Computed values

chlorinated monoclinic HfO₂(1̄11) with 2.3 terminal and 6.9 bridging Cl per nm², recoil ejection of HfCl3 from the surface, kick along the outward normal to the group HfCl3 as a whole with ligands that it shared with its neighbours, which has 4 Hf-O and 5 Cl-Hf bonds to the surface and whose Hf lies 2.16 Å below the highest atom, 1.31 nm² cell at 0 K
functional: r2SCAN
mean length of its Hf-O bonds to the surface before the kick: 2.05 Å
mean length of its Cl-Hf bonds to the surface before the kick: 2.75 Å
pre-kick mean Hf-Cl bond length in the group: 2.60 Å
Q_Bader(group) before recoil: 0.60 e
net atomic charge from Bader analysis of the Hf atom about to be kicked: 2.54 e
mean partial charge from Bader analysis on the hafnium attached to it before momentum transfer: 2.57 e

amorphous Si2N2O, reaction Si-O + H2S → Si-SH + H-O of one molecule with one Si-O bond, at one 1.63 Å bond picked for a low transition state, with the attacked Si bonded to 3 O and 1 N, and the leaving O to 2 Si at an angle of 122° to the bond, in the product
functional: r²SCAN+rVV10
remark: a learned potential made the glass; the attacked bond doesn't fully break
internuclear distance r between the attacked silicon and the leaving oxygen: 1.96 Å
distance between the attacked Si and the S of the molecule: 2.15 Å
internuclear distance r from the transferred H to the S of the attacking molecule: 2.55 Å
r(leaving O···transferred H): 0.99 Å

amorphous In-Ga-Zn oxide (In:Ga:Zn = 1:3:6), O atom (bonded to 1 Ga and 2 Zn; 3.78 Å from the defect) at interstitial H (charge +1; as a hydroxyl; nearest metals Zn at 2.5 Å, Ga at 2.7 Å, In at 2.8 Å, Zn at 3.0 Å and Zn at 3.1 Å)
functional: HSE06 on r²SCAN geometries
remark: such values missed their lab check; a learned potential made the glass
NQCC C_Q for ¹⁷O: 5.17 MHz

gaseous Mo(C2H4)(CO)5, name: pentacarbonyl(ethylene)molybdenum
functional: G0W0@ωB97X-D3(BJ)//ωB97X-D3(BJ)
remark: not checked against measurements
binding energy of the occupied level numbered 1 from the HOMO, degenerate sets counted once: 7.8 eV
binding energy of the occupied level numbered 2 from the HOMO, degenerate sets counted once: 8.1 eV
binding energy of the occupied level numbered 3 from the HOMO, degenerate sets counted once: 11.0 eV
binding energy of the occupied level numbered 4 from the HOMO, degenerate sets counted once: 13.5 eV
binding energy of the occupied level numbered 5 from the HOMO, degenerate sets counted once: 13.6 eV
binding energy of the occupied level numbered 6 from the HOMO, degenerate sets counted once: 14.4 eV

HfO₂ on InGa₃Zn₂O₈ (both amorphous), model's 3 O atoms bonded to two Hf and one Ga in the amorphous HfO2 in a stack
functional: PBEsol on HSE06 geometries
remark: atoms' shifts narrowly missed their lab check; one small model of the interface
site-averaged O 1s XPS binding energy shift from the mean peak position inside the amorphous HfO₂ (initial-state approximation): 0.47 eV
minimum O 1s binding energy shift without final-state screening, measured from the average line inside the amorphous HfO₂: 0.30 eV
maximum initial-state O 1s binding energy minus the corresponding average inside the amorphous HfO₂: 0.65 eV

Ru(C6H6)(chd) adsorbed on Ru(10-15) precovered with 5.9 NH per nm², 1.69 nm² cell, chd: 1,3-cyclohexadiene
functional: rev-vdW-DF2
remark: the layer rearranges into a higher form than its reference, and a lower one may exist; the search may have missed a lower arrangement of the layer
minimum Ru-Ru bond length between adsorbate and surface: 2.57 Å
nearest surface Ru distance from adsorbate C: 2.17 Å
longest intra-adsorbate Ru-C bond length: 2.29 Å
d_max(C-C) within the adsorbate: 1.54 Å

bare GaN(10-10), surface N atom (bonded to 3 Ga, and to C of the adsorbate; level with the adsorbate-free surface's top heavy atom) beside intact adsorbed C2H4, coverage 1.01 per nm²
functional: r²SCAN on r²SCAN+rVV10 geometries
N Bader charge (ground state): -1.42 e
final-state partial charge on N from Bader analysis, including the charge of the core hole: -1.26 e

AlN (101̄0) slab with every top Al bonded to one NH₂ and every top N to one H, after swapping 4.3 NH₂/nm² for Br, reaction NH2(surface) + HBr(g) → Br(surface) + NH3(g), 0.93 nm² cell
functional: RPA@PBEsol//r²SCAN+rVV10
remark: not checked against measurements
mean reaction energy between zero coverage and this coverage: -0.87 eV

Pca2₁ Hf₀.₂₅Zr₀.₇₅O₂ with 6.25% Ga on cation sites, compensated by vacancies on 1.56% of O sites, stress-free, one quasi-random Zr23Hf7Ga2O63 cell, single domain, axis 1 the long one and 3 along the polarization as counted from fluorite
functional: r2SCAN
remark: not checked against measurements
piezoelectric tensor component d33: -0.9 pm/V
piezoelectric tensor component d31: -4.2 pm/V
piezoelectric tensor component d32: -3.2 pm/V
piezoelectric tensor component d15: -4.8 pm/V
piezoelectric tensor component d24: 13.6 pm/V
clamped-film piezoelectric coefficient d33,f along c: -2.97 pm/V

Ge(111) surface with each topmost Ge atom bonded to one H atom, etch step (*Ge)GeHF2 + HCl(g) → *GeH + GeHClF2(g) (HCl breaking the last Ge-Ge back bond), 1.25 nm² cell
functional: transition-state theory on RPBE//r²SCAN+rVV10
remark: r2SCAN+rVV10 missed its lab check on barriers
common logarithm of the rate in s⁻¹ per empty site for crossing the barrier from the gas at 1 Torr and 25 °C: -26.6
common logarithm of the rate in s⁻¹ per empty site for crossing the barrier from the gas at 1 Torr and 250 °C: -13.9
common logarithm of the rate in s⁻¹ per empty site for crossing the barrier from the gas at 1 Torr and 600 °C: -6.9

amorphous indium gallium zinc oxide with an atomic ratio of In:Ga:Zn = 2:1:2, Zn atom (bonded to 4 O at 1.92 to 2.08 Å), defect-free, quenched sample 6
functional: LAK on r²SCAN geometries
remark: such values missed their lab check; a learned potential made the glass
C_Q (e²qQ/h) of ⁶⁷Zn: -18.8 MHz

CsCl-type RuAl Σ3 (112)[11̄0] symmetric tilt boundary with P replacing Ru, 1.15 solute atoms per nm²
functional: PBEsol
remark: not checked against measurements
minimum E_seg with respect to an equivalent bulk RuAl site (negative if bound): -0.97 eV

O(2×1)/W(110) with threefold-hollow adsorption at θ_O = 0.5, surface W atom (bonded to 2 O and 10 W, and to Cl of the adsorbate; 1.1 Å below the adsorbate-free surface's top heavy atom) beside the adsorbed product of the step MoO2Cl2 → MoO2Cl* + Cl*, coverage 0.88 per nm²
functional: r²SCAN on r²SCAN+rVV10 geometries
remark: the product may have lower forms
W Bader charge (ground state): 0.76 e
final-state partial charge on W from Bader analysis, including the charge of the core hole: 0.21 e

beta-Si3N4 (P63/m), Cd on Si's site, charge -1, spin 1/2, about Cs symmetry, nucleus: Si with 4 N at 1.64 to 1.77 Å, 3.61 Å from the atom with the most spin, mean of 2 alike
functional: PBEsol on HSE06 geometries
atomic spin population (Voronoi partitioning): 0.002 electrons

α-quartz silicon dioxide, B–Al complex (B_Si–Al_Si), in its lowest form at each charge
functional: r2SCAN
remark: not checked against measurements
relaxation volume of the defect with charge -1, electron chemical potential at the VBM: -2.3 Å³
defect relaxation volume in charge state -1 at EF = E_CBM: -17.2 Å³

amorphous In-Ga-Zn oxide (In:Ga:Zn = 3:2:1), O atom (bonded to 3 In and 1 Ga; 3.40 Å from the defect) at interstitial H (charge +1; as a hydroxyl; nearest metals Ga at 2.4 Å, Ga at 2.6 Å, Ga at 2.6 Å, In at 2.6 Å and In at 2.9 Å)
functional: HSE06 on r²SCAN geometries
remark: such values missed their lab check; a learned potential made the glass
NQCC C_Q for ¹⁷O: 2.50 MHz

OH–Si(111) with one OH on every atop site, band of the bend of OH bonded to Si (5 modes per cell) at the reacting site before the step O-H* + SiMe3(NMe2) → O-SiMe3* + HNMe2, 1.2 nm² cell
functional: PBEsol
remark: not checked against measurements; an idealized termination
surface-normal component of the infrared intensity per cell: 130 km/mol

the gas-phase ion-pair formation e⁻ + BCl2(NMe2) → BCl2⁻ + NMe2⁺ (rearranged) + e⁻
functional: ωB97M-V//ωB97X-D3(BJ)
remark: not checked against measurements
thermodynamic threshold energy at 0 K: 9.75 eV

breaking of the Ga-Sb bond in a cluster model of GaSb, GaCl₂(H₂O)-SbH₂, on reaction with OH⁻ in the aqueous phase, 3 further explicit waters, etchant at 1 mol/L, hydrolysis
functional: ωB97M-V/C-PCM//B3LYP-D4
remark: this method missed its lab check; the metal has fewer neighbors than in many solids, so may react far more easily than its film; the metal may hold too few waters; ωB97M-V's barriers on metals are below measured ones
Gibbs energy of activation at 25 °C taken as the largest increase from the reactants or any preceding minimum: 88.2 kJ mol⁻¹
decadic logarithm of the Eyring–Polanyi rate per bond in s⁻¹ at 25 °C with etchant at 1 mol dm⁻³: -2.7

reaction H2* → 2 H* on Ni/Si-terminated NiSi(010) (axes b < a < c)
functional: optB88-vdW//rev-vdW-DF2
remark: not checked against measurements
ΔE of reaction with adsorbates at infinite separation: -0.84 eV

bare CoSi2(111), ending in a Si-Co-Si trilayer, surface Co atom (bonded to 7 Si, and to Cl of the adsorbate; 0.5 Å below the adsorbate-free surface's top heavy atom; one of 2 alike) beside intact adsorbed MoCl5, coverage 0.91 per nm²
functional: RPBE ΔSCF on r²SCAN+rVV10 geometries
remark: its lab check passed, but had no case like this; at best metastable, as a reacted form is lower
ΔBE(Co 2p3/2) vs. the substrate peak: -0.28 eV

amorphous ternary oxide containing gallium and zinc in a mole ratio of 1 to 1, H atom (neighbours Ga at 1.56 Å (which has 3 O), Zn at 2.09 Å (4 O); nearest O at 2.52 and 2.67 Å) at interstitial H (charge -1; as H on metal; nearest metals Ga at 1.6 Å, Zn at 2.1 Å, Ga at 2.9 Å, Zn at 3.0 Å and Zn at 3.3 Å)
functional: LAK on r²SCAN geometries
remark: such values missed their lab check, which had only other elements; a learned potential made the glass; usually not the lowest form at this charge
nuclear quadrupole coupling constant C_Q of ²H: 0.085 MHz
quadrupolar asymmetry parameter ηQ: 0.05

O vacancy near the interface of amorphous Al₂O₃ on monolayer MoS₂, 3.7 Å into the amorphous Al2O3 from interface 1, at a site bonded to 3 Al, Fermi level at the VBM of monolayer MoS2, against O2 molecules
functional: HISS
remark: one site in one model; not checked against measurements
formation energy of the defect with charge q = 0: 7.17 eV

amorphous indium gallium zinc oxide with an atomic ratio of In:Ga:Zn = 2:3:1, O atom (bonded to 3 In and 1 Ga; 2.88 Å from the defect) at interstitial H (charge -1; as a hydroxyl; nearest metals Ga at 2.5 Å, In at 2.6 Å, In at 2.7 Å, In at 3.0 Å and In at 3.2 Å)
functional: HSE06 on r²SCAN geometries
remark: such values missed their lab check; a learned potential made the glass; it may ionize in a larger cell; metals trap two of the electrons, and in HSE06 such forms are almost never as stable as charge +1
NQCC C_Q for ¹⁷O: -2.85 MHz

OH-terminated anatase TiO₂(001) (4.7 terminal OH nm⁻²), surface Ti atom (bonded to 5 O, and to C of the adsorbate; 1.5 Å below the adsorbate-free surface's top heavy atom) beside intact adsorbed 1,3-dimethylimidazol-2-ylidene, coverage 0.78 per nm²
functional: r²SCAN+rVV10
remark: the real surface's full reconstruction is left out; at best metastable, as a reacted form is lower
shortest Ti–O bond length: 1.83 Å
distance from Ti to its farthest bonded O neighbor: 2.12 Å
distance from surface Ti to the bonded C atom of the adsorbate: 2.29 Å

gas-phase MoOCl₃ + HN(CH₃)₂ ⟶ MoO(N(CH₃)₂)Cl₂ + HCl
functional: ωB97M-V//ωB97X-D3(BJ)
remark: this method missed its lab check on transition metals' reaction enthalpies
ΔH_rxn at 298 K: -5.5 kJ mol⁻¹
ΔG of reaction at 100 °C and 1 bar: 6.7 kJ mol⁻¹
ΔG of reaction at 200 °C and 1 bar: 9.8 kJ mol⁻¹
ΔG of reaction at 300 °C and 1 bar: 12.8 kJ mol⁻¹
ΔG of reaction at 400 °C and 1 bar: 15.7 kJ mol⁻¹

WC (tungsten carbide) (#187), WC-type structure, under a constant hydrostatic pressure of 4 GPa, in tension along [0001], other stresses relaxed, stress and strain counted from the hydrostatic state
functional: RPBE
tensile Cauchy stress σ at a strain of 1%: 8.59 GPa
tensile Cauchy stress σ at a strain of 2.5%: 20.7 GPa
tensile Cauchy stress σ at a strain of 5%: 38.8 GPa
tensile Cauchy stress σ at a strain of 7.5%: 54.1 GPa
tensile Cauchy stress σ at a strain of 10%: 67.3 GPa
tensile Cauchy stress σ at a strain of 12.5%: 78.5 GPa

monoclinic gallia, H–Li complex (Hᵢ–Li_Ga), on the Ga site with 4 O neighbours at a mean 1.84 Å, net spin 1 μB at charge 0 and 0 μB at charge -1
functional: HISS
remark: the host also self-traps holes; from an extrapolated curve; such barriers missed their lab check, and real ones can be far lower
classical hole capture barrier at charge -1 from the configuration coordinate diagram: 0.07 eV

hexagonal lanthanum(III) oxide, vacancy–Hf complex (V_La–Hf_La), charge -3, spin 1/2, about C1 symmetry, nucleus: La with 7 O at 2.32 to 2.76 Å, 6.77 Å from the atom with the most spin
functional: PBEsol on HSE06 geometries
remark: not fully relaxed; probably depends on the cell's size; the isotropic part lacks core polarization
isotropic hyperfine constant a_iso of ¹³⁹La: 22.2 MHz
lanthanum-139 axial hyperfine parameter b (with A∥ = a + 2b): -0.41 MHz

amorphous ternary oxide containing indium and gallium in a mole ratio of 1 to 1, O atom (bonded to 1 In and 2 Ga; 3.52 Å from the defect) at an O vacancy with one H 3.4 Å away (charge -1; as H on metal; the missing O was bonded to 3 In and 1 Ga; the metals nearest to the vacant site are In at 1.5 Å, In at 2.0 Å, Ga at 2.2 Å, In at 3.3 Å and Ga at 3.6 Å)
functional: LAK on r²SCAN geometries
remark: such values missed their lab check; a learned potential made the glass; metals trap two of the electrons, and in HSE06 such forms are almost never as stable as charge +1
NQCC C_Q for ¹⁷O: 4.23 MHz

Al₄Sb₃As (#215), S substitutional on Sb (S_Sb), an ordered alloy, in the growth that favours it most, with chemical potentials relative to the elements of -2.1 eV for S and -0.48 eV for Sb
functional: r²SCAN+rVV10 with HSE06 band edges + a hydrogenic model with r²SCAN's band mass
remark: not checked against measurements
charge-state 0 formation energy (EF at the VB maximum): 1.46 eV

C dangling bond (backed by three C, a C on a Si site of the top layer) with B in place of the C near the interface of SiO2 on the polar faces of 4H-SiC (model 4), 1.1 Å into the 4H-SiC from interface 1, the Si face, (0001), of 4H-SiC against SiO2
functional: HISS
remark: one site in one model; shallow levels aren't counted
stable charge state q for all Fermi levels in the 4H-SiC gap: 0.00 e